Computed values

We ran r2SCAN+rVV10 on Ga2Al4O9 (P-3c1) and found that its formation enthalpy is -2.95 eV/atom. We ran r2SCAN+rVV10 on La3Zn2Sn2 (Immm) (face: (0 1 0)) and found that its γ_(010) for the most stable termination is 1.20 J/m2. We ran r2SCAN meta-GGA on stannite-type CdCu<sub>2</sub>SiTe<sub>4</sub> and found that its bulk elastic modulus is 54 GPa. When GaFe<sub>8</sub> (R-3) is calculated with r2SCAN meta-GGA, the weighted surface energy γ̄ (Wulff shape) is 2.38 J/m2, the flatness of the crystal's equilibrium form is 1, the elongation of the equilibrium crystal shape is 1.006, the sphericity of the Wulff shape is 0.97 and the formation energy of a 5-nanometer particle is 0.155 eV/atom. We ran r2SCAN meta-GGA on ordered Ta<sub>0.5</sub>Nb<sub>1.5</sub>Se (P4mm) and found that its bulk elastic modulus is 64 GPa. When PtSc<sub>2</sub>Si<sub>3</sub> (Amm2) is calculated with r2SCAN meta-GGA, the formation enthalpy is -0.63 eV/atom. When the (100) surface plane of GaCo<sub>2</sub>Fe<sub>8</sub> (C2/m) is calculated with r2SCAN meta-GGA, the workfunction is 4.40 eV. When the (221) surface plane of Zr<sub>8</sub>O<sub>2</sub>N<sub>3</sub> (C2/m) is calculated with r2SCAN meta-GGA, the workfunction is 3.00 eV. When the (103) surface plane of AlZn<sub>2</sub>AgSe<sub>4</sub> (I-4) is calculated with r2SCAN meta-GGA, the surface energy γ is 0.47 J/m2. We ran DFT (PBEsol) on Nb<sub>2</sub>Ti<sub>3</sub>B<sub>6</sub> (Cmmm) and found that its computed energy band gap is 0.00 eV. We ran r2SCAN meta-GGA on CrBa<sub>24</sub>Te<sub>15</sub>O<sub>72</sub> (P3m1) and found that its magnetic moment per atom is 0.00 μB per atom. We ran r2SCAN meta-GGA on Cu<sub>2</sub>RhCa<sub>2</sub> (Immm) and found that its mass density is 5.29 g/cm^3, its energy relative to competing phases is 30 meV atom⁻¹, its atomization energy per atom is 3.73 eV/atom and its D(E<sub>F</sub>) is 0.43 per eV per atom.